Computed values

Within PBEsol ΔSCF on HSE06 geometries, an O atom (bonded to 2 Si at 1.60 to 1.65 Å with an angle of 129°; 3.4 Å from the defect's centre; 1.4 Å into the amorphous SiO2 from the interface) at a Si dangling bond (backed by three Si, a model of the Pb1 centre) (charge -1; 0.4 Å into the Si from the interface) in a stack of SiO2-on-silicon system with (001) substrate orientation (remark: atoms' shifts narrowly missed their lab check; one small model of the interface) is found to have an O 1s chemical shift relative to the same atom in the absence of the defect of -0.72 eV, an initial-state part of the defect-induced O 1s BE shift (same atom, with vs. without the defect) of -0.66 eV and a final-state relaxation contribution to the O 1s BE shift vs. the same atom with no defect of -0.06 eV. an unsupported 8-cation-layer (010) slab cleaved from ferroelectric o-HfO2 (Pca21) (polarization along c, H2O adsorbed on both sides, 2 per side per 26 Å² surface cell) was studied in r2SCAN+rVV10 (remark: not checked against measurements; sensitive to the arrangement of H; the k-mesh can miss a band edge), where its ionization energy averaged over both surfaces equals 7.28 eV, its E_ea averaged over the two sides equals 2.24 eV and its calculated band-gap energy (counting any surface states) equals 5.04 eV. Within DFT (r2SCAN), an O atom (neighbours Zn at 1.97 Å (which has 4 O), Zn at 1.99 Å (4 O), In at 2.16 Å (6 O), In at 2.24 Å (6 O); H at 2.16 Å; 2.16 Å from the defect) at interstitial H (charge 0; as H on metal; nearest metals Zn at 1.8 Å, Ga at 2.6 Å, Zn at 2.8 Å, In at 2.8 Å and In at 3.1 Å) in amorphous In-Ga-Zn oxide (In:Ga:Zn = 4:2:3) (remark: a learned potential made the glass; the structure isn't a minimum in HSE06; this form is never the stable one in HSE06) is found to have an isotropic ¹⁷O hyperfine constant a_iso of -70.0 MHz, a ¹⁷O hyperfine tensor eigenvalue closest to zero of -44.0 MHz, a ¹⁷O hyperfine tensor eigenvalue of second-largest magnitude of -44.0 MHz and a ¹⁷O hyperfine tensor eigenvalue of greatest magnitude of -122 MHz. Within r2SCAN+rVV10, a Cl atom (bonded to Si; one of 2 alike) of gaseous silicon dichloride (SiCl2) (gas phase, single molecule) is found to have a bonded Cl–Si distance of 2.08 Å. Benzenethiol adsorbed on amorphous SiO2 surface with an OH density of 4.1 nm⁻² (1.45 nm² supercell) was studied in transition-state theory on optB88-vdW//r2SCAN+rVV10 (remark: not checked against measurements; one patch of a glass that a learned potential made; the slab has a lower form), where its k_B T² d ln k_des/dT for molecular desorption at 250 °C equals 1.05 eV, its log10 of the rate coefficient for molecular desorption in s⁻¹ at 150 °C equals 4.9, its log10 of the rate coefficient for molecular desorption in s⁻¹ at 250 °C equals 7.3, its log10 of the rate coefficient for molecular desorption in s⁻¹ at 350 °C equals 8.9 and its log10 of the rate coefficient for molecular desorption in s⁻¹ at 450 °C equals 10.1. Within DFT (LDA), wurtzite-type GaN containing Ge at 18.8% of cation sites and charge-balancing cation vacancies at 6.25% of cation sites (stress-free, Ga36Ge9N48 SQS supercell, one configuration) (remark: not checked against measurements) is found to have an a-axis length of 3.146 Å and a c of 5.128 Å. Within PBE0-D3(BJ), gaseous WF is found to have a dipole moment of the molecule, μ of 2.54 D, an energy of the highest occupied molecular orbital of -5.77 eV, a calculated HOMO–LUMO gap of 3.55 eV, an E_ZPVE of 3.9 kJ/mol, a standard entropy S° at 298 K of 255 J/(mol K) and an ω of the strongest IR band (harmonic) of 645 cm-1. gaseous B(GeH3)Cl (name: chloro(germyl)boron) was studied in ωB97M-V//ωB97X-D3(BJ) (remark: not checked against measurements; a ground state's spin is unsure), where its adiabatic electron affinity equals 1.13 eV. Within DLPNO-CCSD(T)/CBS//B3LYP-D4 plus ωB97M-V/SMD solvation, the aqueous oxidation of the Si-H bond of Si(BH3⁻)(SiH3)(OH)-H (a cluster model of silicon with boron) by HO2⁻ (3 further explicit waters, etchant at 1 mol/L, multistep oxidation) (remark: this method missed its lab check; continuum solvation is poor at so high a charge) is found to have a ΔG‡ at 25 °C (maximum rise in G from the reactants or any prior minimum) of 85.0 kJ/mol and a decadic logarithm of the Eyring–Polanyi rate per bond in s⁻¹ at 25 °C with etchant at 1 mol dm⁻³ of -2.1. Within LC-ωPBE-D3(BJ)/SMD//B3LYP-D4 with no outer waters and a literature proton hydration energy, the ionization of [ZrF2(OH)2(H2O)2] in water to its conjugate base [ZrF2(OH)3(H2O)]⁻ and H⁺ (remark: the same calculation in ωB97M-V/SMD missed its lab check; the method's mean absolute error on like measurements is 4.1 log units) is found to have an acid ionization constant (pK_a) at 25 °C of 9.7. Within CCSD(T)//ωB97X-D3(BJ), the reaction As(NH2)2(g) → As(NH2)(g) + NH2(g) (remark: not checked against measurements; a ground state's spin is unsure) is found to have a BDE at 0 K of 2.80 eV. The reaction O-H* + MoO2Cl2 → O-MoO2Cl* + HCl at a full inhibitor layer of butanethiol (bound by BuSH + OH* → C4H9S* + H2O; 3.1 per nm²), less one molecule per cell, on amorphous Ta2O5 with 4.7 OH per nm² (1.27 nm² cell, gas at 10 Pa) was studied in transition-state theory on r2SCAN+rVV10 (remark: not checked against measurements; an unconfirmed saddle; one patch of a glass that a learned potential made; the separated products may be too high; the slab has a lower form; with estimated vibrations), where its log₁₀ of the net reaction rate per surface site (s⁻¹) at 250 °C, side reactions ignored equals 3.5, its log₁₀ of the net reaction rate per surface site (s⁻¹) at 400 °C, side reactions ignored equals 2.7 and its log₁₀ of the net reaction rate per surface site (s⁻¹) at 550 °C, side reactions ignored equals 2.2. Within DFT (PBEsol), Al at the coincidence interface of Mo(110) with β-Si3N4(0001) (one solute atom per 1.05 nm², matched at 15:2 surface cells, rotated by 19.5°, Si3N4 strained by 3.6% and 1.5%) (remark: the same calculation in r2SCAN missed its lab check; an idealized interface, with no sites tried inside the Si3N4; the fracture surfaces are metastable; includes a transfer of charge that parted faces wouldn't have) is found to have an effect of solute on work of separation, per solute atom, Rice-Wang (positive = cohesion-enhancing, negative = embrittling), Si3N4-side fracture surface carrying the solute of -2.50 eV. Within transition-state theory on r2SCAN+rVV10, the reaction HexSH → C6H13S* + H* (by S-H scission; HexSH = hexanethiol) on pristine W(110) (1.13 nm² supercell, gas pressure 10 Pa) (remark: this method missed its lab check on sticking probabilities; an upper limit; no saddle was found) is found to have a log₁₀ of the net reaction rate per surface site (s⁻¹) at 150 °C, side reactions ignored of 4.4, a log₁₀ of the net reaction rate per surface site (s⁻¹) at 250 °C, side reactions ignored of 4.3, a log₁₀ of the net reaction rate per surface site (s⁻¹) at 350 °C, side reactions ignored of 4.3 and a log₁₀ of the net reaction rate per surface site (s⁻¹) at 450 °C, side reactions ignored of 4.3. Within DFT (PBEsol), wurtzite ZnO alloyed with Mg at 33.3% of the cation sites ((0001) film, +1% biaxial strain, one Zn32Mg16O48 SQS) (remark: the same calculation in r2SCAN+rVV10 missed its lab check) is found to have an electronic dielectric constant in the basal plane of 4.12 and an electronic contribution-only relative permittivity ε_∞,33, 3 ∥ c of 4.19. the electron-attachment-induced cleavage of vapor-phase AsHF into neutral AsH and the atomic fluorine anion was studied in B2GP-PLYP-D3(BJ)//ωB97X-D3(BJ) (remark: not checked against measurements), where its thermochemical threshold at 0 K equals 0.84 eV. Within r2SCAN+rVV10, the noncentrosymmetric orthorhombic Pca2₁ polymorph of Hf0.5Zr0.5O2 (coherent with the (111) plane of the polar phase at -3% biaxial strain, in its own most stable orientation, one SQS supercell (Hf16Zr16O64)) (remark: not checked against measurements) is found to have a ΔE relative to the polar Pca2_1 film of -0.8 meV per formula unit. Within HSE06 on r2SCAN geometries, an O atom (neighbours Zn at 1.97 Å (which has 4 O), In at 2.07 Å (5 O), In at 2.09 Å (5 O); 2.4 Å from the defect) at an O vacancy (charge +1; the missing O was bonded to 2 In, 1 Ga and 1 Zn; nearest metals Ga at 1.5 Å, Zn at 2.0 Å, In at 2.1 Å, In at 2.6 Å and Zn at 3.3 Å) in amorphous InGaZnO4 quenched at 3 K/ps (remark: a learned potential made the glass; this form is never the stable one in HSE06) is found to have a s-channel spin population in the atom's projector augmented-wave sphere of 0.004 electrons and a p component of the local spin magnetization in the PAW sphere of 0.029 electrons. the splitting of surface-bound Si2H6 into 2 surface-bound SiH3 fragments on rhodium(111) with a pre-existing chlorine coverage of 6.0 atoms per nm² (surface cell area 1.01 nm²) was studied in harmonic transition-state theory on rev-vdW-DF2 (remark: this method missed its lab check on clean surfaces' barriers; the path may rise further; only an estimate, as no saddle converged; further bonds break past the saddle), where its log10 of the reactive sticking probability at 300 °C, assuming no blocking by the layer equals -0.6. Within rev-vdW-DF2 on r2SCAN+rVV10 geometries, the reaction Ge-S + HF → Ge-F + H-S of one molecule with one Ge-S bond in vitreous GeS2 (single 2.25 Å bond picked for low TS energy, attacked Ge 4-fold coordinated by S, leaving S 2-fold coordinated by Ge, bond angle at that S 104°) (remark: barely checked against measurements; a learned potential made the glass; other bonds change too; probably about 0.2 eV too low, to judge by coupled cluster on molecules; the highest of 2 saddles; includes a lasting rearrangement of the glass; a higher saddle may lie on the way) is found to have a TS energy (relative to the isolated molecule and bare glass) of 0.00 eV. Within LAK ΔSCF on r2SCAN geometries, an O atom (neighbours Zn at 1.99 Å (which has 4 O), In at 2.13 Å (5 O), In at 2.19 Å (7 O), In at 2.37 Å (5 O); 2.57 Å from the defect) at an O vacancy holding two H (charge 0; as two H on metals; the missing O was bonded to 4 In; nearest metals In at 2.1 Å, In at 2.2 Å, In at 2.7 Å, In at 3.0 Å and In at 3.5 Å) in non-crystalline In-Zn oxide of metal composition In:Zn = 2:1 (remark: not checked against measurements; a learned potential made the glass; the structure isn't a minimum in HSE06) is found to have an O 1s binding energy relative to the average for oxygen in the defect-free film of -0.66 eV. Within PBE0-D3(BJ)//ωB97X-D3(BJ), the gas-phase dissociative electron attachment e⁻ + ZnH(iPr) → Zn(iPr)⁻ + H (remark: not checked against measurements) is found to have a thermochemical threshold at 0 K of 2.36 eV. One impact of a neutral 35 eV Ar atom on clean Si(100)-p(2×2) with buckled dimers (incident along the normal, on a line that passes 1.79 Å from Si at the top and 0.84 Å from Si 1.4 Å below the top, slab at 0 K) was studied in PBEsol on r2SCAN geometries (remark: not checked against measurements; one trajectory, not a mean), where its post-impact energy of the relaxed slab and all species leaving it, kinetic energy excluded, with respect to the original slab and the isolated projectile equals 4.18 eV. NiCl2 on the Si-terminated (111) surface of NiSi2 was studied in rev-vdW-DF2, where its closest Ni(ads)–Si(surf) contact equals 2.32 Å, its shortest bond from adsorbate Ni to surface Ni equals 2.50 Å, its closest Cl(ads)–Si(surf) contact equals 2.23 Å and its largest Ni-Cl bond length inside the adsorbate equals 2.46 Å. Within PBEsol ΔSCF on r2SCAN+rVV10 geometries, a surface Cu atom (bonded to 9 Cu, and to Br and Ge of the adsorbate; level with the adsorbate-free surface's top heavy atom; one of 2 alike) beside reacted GeBr4 (split into Br2Ge (on Cu) and 2 × Br (on Cu)) on bare Cu(111) surface (areal coverage of 1.14 per square nanometer) (remark: its lab check passed, but had no case like this; other products may be lower) is found to have a Cu 2p3/2 core-level binding energy relative to E_F (calibrated against one experimental peak) of 932.83 eV and a Cu 2p3/2 binding energy shift relative to the substrate peak of 0.02 eV. Within DFT (PBEsol), Pt migration by the interstitial mechanism in beta-Ga2O3 [C2/m] (path: the lowest for long-range travel along one line, charge +2) (remark: not checked against measurements) is found to have an E_mig of 1.12 eV. Within DFT (r2SCAN), an In atom (bonded to 6 O; 3.34 Å from the defect) at interstitial H (charge -1; as a hydroxyl; nearest metals In at 2.6 Å, In at 2.7 Å, In at 2.8 Å, In at 2.9 Å and In at 2.9 Å) in amorphous-phase In2O3 (remark: such values missed their lab check, which had only other elements; a learned potential made the glass; it may ionize in a larger cell; metals trap two of the electrons, and in HSE06 such forms are almost never as stable as charge +1; includes a lasting rearrangement of the glass) is found to have a ¹¹⁵In quadrupole coupling C_Q (eQV_zz/h) of -138 MHz and an asymmetry η_Q of the quadrupole coupling tensor of 0.21. Within harmonic transition-state theory on rev-vdW-DF2, H2O* dissociation into OH* and H* on the Si-terminated C49-TiSi2(021) surface (a < c < b) (remark: this method missed its lab check on barriers; the surface itself rearranges) is found to have a log10(k_1/s⁻¹), forward step, T = 200 °C of 11.3, a log10(k_1/s⁻¹), forward step, T = 300 °C of 11.3, a log10(k_1/s⁻¹), forward step, T = 400 °C of 11.4, a log10 of the reverse rate coefficient in s⁻¹ per surface site at 300 °C, for unit coverages of the reacting species of -0.2 and a log10 of the probability of reaction per surface impingement from the gas at 300 °C of -0.9. Within r2SCAN on r2SCAN+rVV10 geometries, 180° domain wall on (010) in ferroelectric orthorhombic Pca2_1 Hf0.5Zr0.5O2 with Mg substituted for Hf at the wall (same tetragonal pattern in both domains, no polar-layer offset, cation species alternating by plane along [001], defect charge -2, site (0, 0, 0) of the nonpolar parent cell, wall area per defect 53 Å², wall moving by the shift-inside path (O stays within its cation tetrahedron)) (remark: not checked against measurements; the wall slides freely from some places; uncorrected for its images' field, which can attract the wall) is found to have a maximum cumulative energy rise as the domain wall passes the defect, easier direction of 0.334 eV and a highest overall energy barrier for domain-wall motion past the defect in the harder direction of 0.335 eV. Within r2SCAN+rVV10, the reaction Al-N + H2O → Al-OH + H-N of one molecule with one Al-N bond in amorphous Al3O3N (at one 1.88 Å bond picked for a low product, with the attacked Al bonded to 4 O and 1 N, and the leaving N to 4 Al at angles of 89°, 109° and 110° to the bond, in the product) (remark: a learned potential made the glass; other bonds change too; the molecule splits at another bond first; the attacked bond doesn't fully break) is found to have a Bader charge on the attacked Al atom of 2.52 e, a leaving N Bader charge of -1.99 e, an AIM charge on the oxygen atom from the reactant molecule of -1.54 e and a Bader charge on the transferred H atom of 0.37 e. Within ωB97X-D3(BJ), the gas-phase silylation TS for SiH3Cl + SiH4 → Si2H6 + HCl (singlet reaction channel) is found to have a H···Cl separation in the nascent bond of 1.73 Å and a Mayer bond order of the forming H-Cl bond of 0.29. Within ωB97M-V//r2SCAN+rVV10, the reaction O-H* + Ru(tmm)(CO)3 → O-Ru(CO)3(tmm·H)* (Ru(tmm)(CO)3 = tricarbonyl(trimethylenemethane)ruthenium) at a full inhibitor layer of 3-hexyne (bound by hexyne + H* → C6H11*; 2.7 per nm²), less one molecule per cell, on amorphous TiO2 surface with an OH density of 4.1 nm⁻² (1.46 nm² supercell) (remark: not checked against measurements; its electronic state is in doubt; one patch of a glass that a learned potential made) is found to have a transition-state level, with the zero of energy at the separated reactants of 0.67 eV and an activation energy from the adsorbed state of 1.45 eV.